Calculated properties

According to r2SCAN+rVV10, monoclinic K2TiSb2S6 (space group C2/m) has a splitting of the top two valence bands of 1.36 eV.
At the r2SCAN+rVV10 level, tetragonal CsAuI2Cl (space group I4/mmm) shows a splitting of the top two valence bands of 0.47 eV.
According to r2SCAN meta-GGA, rhombohedral Tl2ScInF6 (space group R-3) has a splitting of the top two valence bands of 1.94 eV.
At the r2SCAN+rVV10 level, monoclinic KCu2IBrCl (space group P2_1/m) shows a splitting of the top two valence bands of 0.03 eV.
At the r2SCAN+rVV10 level, orthorhombic BaLaAuS3 (space group Pnma) shows a splitting of the top two valence bands of 0.02 eV.
At the r2SCAN+rVV10 level, orthorhombic Y3InSe6 (space group Cmc2_1) shows a splitting of the top two valence bands of 0.20 eV.
At the r2SCAN+rVV10 level, monoclinic CaTb2Te4 (space group P2/m) shows a splitting of the top two valence bands of 0.00 eV.
According to r2SCAN meta-GGA, Lu2Si2O7 (space group P-1) has a splitting of the top two valence bands of 0.09 eV.
At the r2SCAN meta-GGA level, orthorhombic K2CdO2 (space group Pbcn) shows a splitting of the top two valence bands of 0.00 eV.
At the r2SCAN+rVV10 level, Cs2TlGaCl6 (space group Fm-3m) shows a splitting of the top two valence bands of 0.93 eV.
At the r2SCAN meta-GGA level, orthorhombic LiCaLaS3 (space group Pnma) shows a splitting of the top two valence bands of 0.01 eV.
According to r2SCAN meta-GGA, rhombohedral Li2AgLaCl6 (space group R3) has a splitting of the top two valence bands of 0.00 eV.